Simulation summary

crystal  symmetry  system  method  room-temperature resistivity [μΩ·cm]
In1 V5  Cmmm  -  r²SCAN  55.6
C4 Hf3 Nb1  Pmmm  -  GGA-PBEsol  17.1
Ir1 Pt1 Sn4  P4/mmm  -  r²SCAN  10.1
Mo1 Nb2 Ti1  Fm-3m  constrained to the Nb2WMo lattice  r²SCAN  24.9
C4 Nb2 Ta1 W1  Pmm2  -  r²SCAN  73.0
La1 Mg1  Imma  -  GGA-PBEsol  54.3
Co1 Ni3 Si8  Cmmm  -  GGA-PBEsol  9.6
P1 Ru1 Y2  Amm2  -  GGA-PBEsol  67.5
Au1 Ba1 In2 Si1  I4mm  -  r²SCAN  22.1
Hf1 Ti2 Zn1  I4/mmm  -  GGA-PBEsol  46.9
Mo1 N1 Zr1  Pmn2_1  constrained to the TiMoN lattice  r²SCAN  19.9
trigonal barium disilicide  -  +3.6% shear deformation between [0001] and [1-100]  r²SCAN  32.9